DFT results

r²SCAN molecular dynamics predicts that the recoil ejection of GeH2SiF3 from the surface of HF-modified H:Si0.5Ge0.5(100)-(2×1) (4.9 added HF/nm², originally one H per dimer atom) (whole GeH2SiF3 group kicked along the outward surface normal, 1 Ge–Si bond to the surface, group's Ge atom 1.66 Å below the topmost atom, 1.22 nm² cell, 0 K) (remark: not checked against measurements; may be off, as the trajectory didn't conserve energy well; a weaker kick sends it skimming sideways, and might free it in the end; the threshold for a recoil of one of its atoms alone could be quite different) has a recoil energy at the ejection threshold of 4.44 eV and a threshold recoil energy as a multiple of the removal energy without relaxation of 1.58.

PBEsol on r²SCAN+rVV10 geometries gives the short-circuited Pt/o-Hf0.5Zr0.5O2/Pt heterostructure (polar Pca2_1 phase, all layers (111)-oriented) (6 cation planes thick, ordered alloy, fcc Pt strained to fit the film, abrupt single-domain model, polarization counted from cubic fluorite, with Al in place of all the outermost cations and 1/2 O removed for each outermost cation at its top interface, polarized away from the top interface) (remark: the same calculation in HSE06 missed its lab check; an electrode reconstructed) an electron SBH at the interface on the tail side of the polarization vector of 2.10 eV, a φ_Bn at the interface where P points from the film into the electrode of 2.03 eV, a hole injection barrier at the electrode from which the polarization points away of 1.87 eV and a depth of the valence-band maximum below the electrode Fermi level (P toward the interface) of 1.94 eV.

HSE06 on r²SCAN geometries gives S substituting for C at an a-type threading edge dislocation (TED) in hexagonal SiC (silicon carbide) (space group P6_3mc, hexagonal) (4H, Burgers vector b = 1/3⟨11-20⟩, dislocation line ∥ [0001], (1-100) glide plane, most stable core found, one defect every 10.1 Å along the dislocation) (remark: the same calculation in r2SCAN missed its lab check in Si; may not be converged with the cell's size; a better reconstructed core would probably bind less) an E_b to the dislocation (E_b > 0 attractive), E_F at midgap, q_core = 0, q_bulk = +2 of 4.24 eV, a defect–dislocation binding energy for q = +2, positive for attraction of 3.26 eV, a defect–dislocation binding energy for q = +1, positive for attraction of 5.00 eV and a defect–dislocation binding energy for q = 0, positive for attraction of 6.47 eV.

LAK with a full core hole on r²SCAN geometries gives an O atom (of a hydroxyl; neighbours Ga at 2.08 Å (which has 6 O), In at 2.14 Å (5 O), Ga at 2.16 Å (5 O); H at 0.992 Å; 0.99 Å from the defect) at interstitial H (charge +1; as a hydroxyl; nearest metals In at 2.6 Å, Ga at 2.6 Å, Ga at 2.7 Å, In at 2.9 Å and In at 2.9 Å) in amorphous oxide of In and Ga in the atomic ratio 3:1 (broadening = 1 eV, energy calibrated to expt. ZnO peak) (remark: not checked against measurements; a learned potential made the glass) an O K-edge XAS peak cross-section (1st of 2 peaks) of 1.75 Mb and an O K-edge XANES peak height (absolute cross section, 2nd of 2 peaks) of 0.82 Mb.